Calculated properties

* a-SiO2 (4.1 OH/nm²), O atom (in Cl2MoO; bonded to Mo) of the adsorbed product of the step O-H* + O-MoOCl3* → (O)2MoOCl2* + HCl (earlier: MoOCl4 binds at O-H and loses Cl as HCl), 0.69 nm⁻² coverage: r2SCAN on r2SCAN+rVV10 geometries (remark: one small patch, and a learned potential made the glass; the surface is metastable, as it has a lower form; the product may have lower forms) Bader charge on O in the ground state -0.69 e, Bader atomic charge q(O) in the core-hole final state, hole charge counted -0.45 e, extra electrons in the adsorbate's Bader volumes with the core hole relative to the ground state (overestimate of charge transfer) 0.38